First-principles data

We ran LDA on CdZn2Se3 (P3m1) and found that its calculated band gap E<sub>g</sub> is 0.67 eV.

When tetragonal ScZnIn<sub>2</sub> (P4/mmm) is calculated with r2SCAN (remark: without LO-TO splitting), the highest optical phonon frequency at Γ is 235 cm⁻¹.

When trigonal ordered ZnSe<sub>0.625</sub>Te<sub>0.375</sub> (P3m1) is calculated with Stillinger-Weber (force field), the elastic constant C<sub>44</sub> is 24.26 GPa, the Poisson's ratio (Hill) is 0.318, the longitudinal wave velocity of the polycrystalline aggregate is 4.663 km s⁻¹, the transverse wave speed c<sub>T</sub> in a polycrystalline solid is 2.408 km s⁻¹ and the Debye temperature from elastic wave velocities is 274.8 K.

We ran HISS on orthorhombic ordered W<sub>0.5</sub>Mo<sub>0.5</sub>Ge<sub>2</sub> (Cmmm) and found that its density of electronic states g(E) within roughly 0.2 eV on either side of the Fermi level is 0.064 states/eV per atom.

When orthorhombic Cr<sub>2</sub>Ni (Fmmm) (using the Nb<sub>2</sub>Ni cell parameters) is calculated with HSE06 (remark: without LO-TO splitting), the highest optical phonon frequency at Γ is 199 cm⁻¹.

When InGa2P2As (P1) is calculated with r2SCAN, the formation energy from the elements is -0.44 eV atom⁻¹.

We ran M08-SO on orthorhombic Zn<sub>5</sub>S<sub>2</sub>Se<sub>2</sub>Te (Imm2) and found that its calculated band gap E<sub>g</sub> is 3.64 eV.

When tetragonal In<sub>4</sub>SnSb (P4mm) is calculated with OFR2, the formation energy from the elements is 0.03 eV atom⁻¹.

We ran r2SCAN on trigonal Ge<sub>2</sub>As<sub>2</sub>Te<sub>5</sub> (P-3m1) (-0.8% equibiaxial strain in (10-10)) and found that its calculated band gap E<sub>g</sub> is 0.20 eV.

When monoclinic ZrSn<sub>3</sub>Se<sub>8</sub> (P2/m) (using the VSn<sub>3</sub>Se<sub>8</sub> cell parameters) is calculated with rVV10, the density of electronic states g(E) within roughly 0.4 eV on either side of the Fermi level is 0.320 states/eV per atom.

When orthorhombic La<sub>3</sub>LuSe<sub>4</sub>F<sub>4</sub> (Imm2) is calculated with PBEsol, the maximum phonon frequency at Γ (simulation cell) is 423.4 cm⁻¹ and the LuSeF–LaSeF mixing energy (Cmcm endmembers as reference) is 22.99 meV per atom.

We ran HSE06 on K2CaH3F (Immm) (+1% biaxial strain in the (001) plane, other dimensions held) (remark: without LO-TO splitting) and found that its highest optical phonon frequency at Γ is 1201 cm⁻¹.

We ran HSE06 on rhombohedral BAl<sub>3</sub>Sb<sub>4</sub> (R3m) and found that its mean atomic volume is 26.5 A^3/atom.

When tetragonal Ba<sub>2</sub>ScO<sub>3</sub>F (P4/nmm) (uniaxially strained by -2.4% along [001], zero transverse strain) is calculated with HSE06, the calculated band gap E<sub>g</sub> is 5.15 eV.

When Cu2In (C2/c) is calculated with PBEsol+D3(BJ), the density of electronic states g(E) within roughly 0.2 eV on either side of the Fermi level is 0.284 states/eV per atom.

When rhombohedral Ca<sub>4</sub>As<sub>2</sub>BrI (R-3m) ([11-20]–[1-100] shear strain: +1.5%) is calculated with PBEsol, the static dielectric constant is 13.4.

When Cs2PuCl6 (P-3m1) (+2.4% biaxial strain in the (11-20) plane) is calculated with PET-OMat-S (machine-learned potential), the lowest optical phonon frequency at Γ (imaginary shown as negative) is 22.14 cm⁻¹.

We ran GFN1-xTB (tight binding) on zincblende beryllium telluride ([110]–[001] shear strain: +3.38%) and found that its strain energy is 5.699 meV per atom and its τ is 2.525 GPa.

We ran MACE-MPA-0 (machine-learned potential) on orthorhombic LiCaZn<sub>4</sub>Ga<sub>2</sub>Al<sub>2</sub> (C222) (remark: doubtful: the cell and its end members may not have kept one structure) and found that its CaZn<sub>2</sub>GaAl–LiZn<sub>2</sub>GaAl mixing energy (I-4m2 endmembers as reference) is 8.378 meV per atom.

When tetragonal Ba<sub>3</sub>In<sub>2</sub>O<sub>5</sub>Se (P4/mmm) is calculated with HSE06 (remark: without LO-TO splitting), the highest optical phonon frequency at Γ is 694 cm⁻¹.

When hexagonal Au<sub>5</sub>Si (P-62m) is calculated with HISS+SOC, the calculated band gap E<sub>g</sub> is 0.00 eV.

When triclinic NaLiCdSiS<sub>2</sub>Se<sub>2</sub> (P1) is calculated with PBEsol, the static dielectric constant is 8.3.

When orthorhombic ordered Sn<sub>0.5</sub>Ge<sub>0.5</sub>O<sub>2</sub> (Cmmm) is calculated with PBEsol, the mean atomic volume is 10.8 A^3/atom.

When orthorhombic Ni<sub>2</sub>Pd<sub>7</sub> (Fmmm) is calculated with r²SCAN+rVV10, the density of electronic states g(E) within roughly 0.4 eV on either side of the Fermi level is 1.091 states/eV per atom, the near-E<sub>F</sub> spin polarization is -55.20 % and the max. atomic spin moment m<sub>s</sub> is 1.109 Bohr magnetons.

When rhombohedral titanium nitride bromide (R-3m) (uniaxially strained by -3% along [11-20], zero transverse strain) is calculated with r²SCAN+D3(BJ), the strain energy is 8.523 meV per atom and the σ (uniaxial, tension positive) is -5.898 GPa.

We ran HSE06 on cubic Na<sub>3</sub>ScO<sub>3</sub> (Pm-3m) and found that its mean atomic volume is 12.7 A^3/atom.

When MgGa2SnN4 (Pmm2) is calculated with LDA, the lowest optical phonon frequency at Γ (imaginary shown as negative) is 131.1 cm⁻¹.

When tetragonal Rb<sub>2</sub>AuH<sub>5</sub> (I4mm) (+2.4% equibiaxial strain in (001)) is calculated with PET-MAD-S 1.6+D3(BJ) (machine-learned potential), the mean atomic volume is 19.0 A^3/atom.

When monoclinic InAl<sub>2</sub>GaBAs<sub>5</sub> (Cm) ((001)-plane biaxial strain: +3%, cell clamped out of plane) is calculated with HSE06, the calculated band gap E<sub>g</sub> is 1.20 eV.

When InAl2NP2 (Cm) is calculated with SevenNet-0 (machine-learned potential), the formation energy from the elements is -0.49 eV atom⁻¹.

We ran PET-OMAD-S (machine-learned potential) on trigonal Sr<sub>2</sub>SH<sub>2</sub> (P-3m1) and found that its K<sub>0</sub> is 41 GPa.

We ran SG4 on hexagonal FrScTe<sub>2</sub> (P6<sub>3</sub>/mmc) and found that its elastic constant C<sub>13</sub> is 20.63 GPa, its elastic constant C<sub>33</sub> is 66.70 GPa, its elastic constant C<sub>44</sub> is 21.26 GPa, its Poisson's ratio (Hill) is 0.260, its longitudinal wave velocity of the polycrystalline aggregate is 2.996 km s⁻¹ and its transverse wave speed c<sub>T</sub> in a polycrystalline solid is 1.707 km s⁻¹.